SnCd3Se2Te2 (Pm); r2SCAN+rVV10 (remark: without LO-TO splitting); highest optical phonon frequency at Γ: 152 1/cm